MACE-MPA-0 (machine-learned potential) gives LaLuO$_{3}$ (lanthanum lutetium oxide) (R-3c) a lowest optical-branch frequency at the BZ center (negative for an imaginary mode) of -118.5 cm⁻¹.